{"formula": "theta-Al₂O₃", "case": "point defect V_Al, charge -1, spin 1, on the Al site with 4 O at a mean 1.77 Å, about C2h symmetry, nucleus: Al with 6 O at 1.85 to 2.02 Å, 1.89 Å from the atom with the most spin, mean of 4 alike", "xc": "PBEsol on HSE06 geometries", "remark": "the isotropic part lacks core polarization", "a_iso(²⁷Al) [MHz]": -11.5, "axial hyperfine coupling constant b of ²⁷Al with A∥ = a + 2b [MHz]": 0.51}